Simulation summary

Task: estimate the DFT (LDA) result for the (10-10) surface plane of rhombohedral YSc2Pd4In (No. 166) (d_slab = 5.4 Å).
Answer: density of states within about 0.2 eV of the Fermi level 0.688 states/eV per atom

Q: What does r2SCAN+SOC give for the (001) surface plane of orthorhombic ScPdSi (No. 62) (d_slab = 3.7 Å)?
A: The density of states within about 0.2 eV of the Fermi level is 0.732 states/eV per atom.

Task: estimate the DFT-PBEsol result for the (010) surface plane of monoclinic TiTa2Se4 (No. 12) (d_slab = 8.5 Å).
Answer: density of states within about 0.2 eV of the Fermi level 0.665 states/eV per atom, spin polarisation near the Fermi level 14.69 % and largest spin moment on one atom 0.883 μB

Q: What does DFT-r2SCAN give for the (110) surface plane of tetragonal Au8Ge (No. 139) (d_slab = 18.5 Å)?
A: The density of states within about 0.2 eV of the Fermi level is 0.341 states/eV per atom.

Task: estimate the DFT-r2SCAN result for trigonal Sr2Ni3 (No. 164).
Answer: density of states within about 0.2 eV of the Fermi level 0.804 states/eV per atom

Q: What does v2-sregTM give for the (11-20) surface of TiPt3Si6 (P3m1) (7.6 Å film)?
A: The density of states within about 0.2 eV of the Fermi level is 0.447 states/eV per atom.

Task: estimate the r2SCAN+SOC result for the (11-20) surface plane of hexagonal La2Pd2SiAs (No. 187) (d_slab = 10.7 Å).
Answer: density of states within about 0.2 eV of the Fermi level 0.611 states/eV per atom

Task: estimate the DFT (LDA) result for the (001) surface plane of tetragonal MnFe4 (No. 139) (d_slab = 7.0 Å).
Answer: density of states within about 0.2 eV of the Fermi level 1.550 states/eV per atom, spin polarisation near the Fermi level 4.27 % and largest spin moment on one atom 2.752 μB